Computed values

Mo(CO)2 adsorbed on Mo(321) by rev-vdW-DF2 (remark: this method missed its lab check) => formation energy taking Mo(s), CH4(g), H2O(g) and H2(g) as the reference states 1.08 eV
O adatom on Ru(0001) already carrying 5.9 C2H5 species/nm², surface cell area 1.02 nm² by r2SCAN+rVV10//rev-vdW-DF2 (remark: the same calculation in rev-vdW-DF2 missed its lab check on clean surfaces) => reaction energy of formation from gaseous H2O and gaseous H2 -0.53 eV, shift in adsorption energy vs. the clean surface (positive if weaker) 0.19 eV
interstitial F in amorphous InGaZnO4 (cooled at 3 K/ps), at a site where it rests at charge -1 as a fluoride ion, with F bonded to Ga at 2.08 Å, Zn at 2.15 Å, Zn at 2.17 Å, Fermi level at the conduction band minimum, against ½F2 by HSE06 (relaxed in HSE06) (remark: a learned potential made the glass; not checked against measurements; one site in one model) => charged-state formation energy (q = -1) -3.20 eV